Simulation summary

crystal & space group & case & theory & result \\
\hline
Ta3Si5C8 & P3m1, No. 156 & N_C center (site 3 of 8), 3.12% N-doped & HSE06 & density of states N(E) averaged over approximately E_F ± 0.4 eV 0.214 states/eV per atom \\
MnFe5GeGa & Amm2, No. 38 & - & HSEsol & density of states N(E) averaged over approximately E_F ± 0.4 eV 0.404 states/eV per atom; spin polarization near E_F -42.68 %; maximum local spin moment 3.418 Bohr magnetons \\